DFT results

CuS$_{3}$ScSn (space group P2$_{1}$/m)
functional: hybrid DFT (HSE06)
theoretical energy band gap: 1.55 eV

Ba2SnS4 (space group Ama2)
functional: HISS
theoretical energy band gap: 4.15 eV

AlGaSSe$_{2}$ (space group Cc), (001) plane strained biaxially by -4.5%, remaining dimensions unchanged
functional: OFR2
theoretical energy band gap: 2.17 eV

AlAsO$_{6}$Sr$_{2}$ (space group Fm$\bar{3}$m), +2% uniaxial deformation along [111]
functional: DFT (PBEsol)
remark: doubtful: two programs disagree under PBEsol
theoretical energy band gap: 1.19 eV

ferruccite (BF$_{4}$Na), under an applied pressure of 4.5 GPa
functional: r2SCAN-L
theoretical energy band gap: 9.12 eV

CsK2BiO4 (space group I-42m), at 5 GPa
functional: r2SCAN+D3(BJ)-ATM+SOC
theoretical energy band gap: 2.44 eV

BaO$_{6}$Se$_{2}$Sr (space group R$\bar{3}$), +1.5% uniaxial deformation along [1$\bar{1}$00]
functional: r2SCANh
theoretical energy band gap: 5.48 eV

BiCd$_{3}$ClI$_{2}$ (space group Pm)
functional: B1WC
theoretical energy band gap: 0.84 eV